DFT results

HSE06-D3(BJ)//r2SCAN+rVV10 gives the reaction HexSH → C6H13S* + H* (by S-H scission, opening one of the surface's Si-O bonds; HexSH = hexanethiol) on SiOCH, modeled as methylated amorphous SiO2 with 2.8 Si-CH3 and 1.4 OH per nm² (1.45 nm² cell) (remark: r2SCAN+rVV10 missed its lab check on barriers; one patch of a glass that a learned potential made; the slab may have a lower form) an activation barrier (from the adsorbed state) of 1.88 eV and a transition-state energy (relative to the separated reactants) of 0.90 eV.